{"formula": "ordered AlAs0.8Sb0.2", "sg": "Cm", "xc": "HSE06@PBE", "theoretical maximum gap around the Fermi energy [eV]": 1.283, "theoretical E_gap (HOMO-LUMO) [eV]": 1.283}
{"formula": "H2Mg2SiO5", "sg": "Cm", "case": "V_H[0] center (site 1 of 2), calculated in a cell of 40 atoms", "xc": "rSCAN", "net spin magnetization integrated over the cell [μ_B]": 1}